First-principles data

According to GGA-PBEsol, ordered K₀.₅Rb₀.₅MnF₃ [Fm3̄m, cubic] (remark: not the ground state) has a ΔH_f of -2.46 eV atom⁻¹.
According to GGA-PBE, the (010) surface of InSb3Se2Te4 [Cm] (4.2 Å film) has a surface energy per unit area of 0.12 J m-2.
At the rSCAN level, a neutral vacancy on the As sublattice (V_{As}) (site 2 of 2) in CoAs₂ [P1̄, triclinic] (simulation box of 36 atoms) shows a M_tot per cell of 1 μ_B and a max. atomic spin moment m_s of 0.620 μ_B.
According to r²SCAN, Pb4Se3S [Pm-3m] has a Debye temperature from elastic constants of 208.3 K.
At the GGA-PBEsol level, the ordered Sc₀.₅In₀.₅N (110) surface [P4/mmm, tetragonal] (6.8 Å thick) shows a surface energy per unit area of 1.06 J m-2.
At the LDA level, the TiNiSi₂ (100) surface [Pmn2₁, orthorhombic] (7.6 Å thick) shows a density of electronic states g(E) within roughly 0.2 eV on either side of the Fermi level of 0.455 states/eV per atom.
According to vdW-DF-C09, Ni3In2Bi2 [C2/m] has a density of electronic states g(E) within roughly 0.2 eV on either side of the Fermi level of 0.533 states/eV per atom.
At the PET-OMat-S (machine-learned potential) level, the Co₂NiSi₆ (112̄0) surface [P3̄m1, trigonal] (5.7 Å thick) shows a surface energy per unit area of 1.57 J m-2.
At the GGA-PBE level, the ordered Ti₀.₅Zr₀.₅O₂ (100) surface [P4̄2₁m, tetragonal] (4.8 Å thick) shows a CBM depth below vacuum of 4.17 eV.
According to GGA-PBEsol, the NiCu₂Al₃ (101̄0) surface [P3̄m1, trigonal] (10.7 Å thick) has a surface energy per unit area of 1.55 J m-2.
At the MACE-MPA-0+D3(BJ) (machine-learned potential) level, BaSnHfZrO6 [Fmm2] shows a ΔH_f of -3.11 eV atom⁻¹.
According to LDA, the CaCo₂P₂ (100) surface [I4/mmm, tetragonal] (3.8 Å thick) has a work function of 4.17 eV.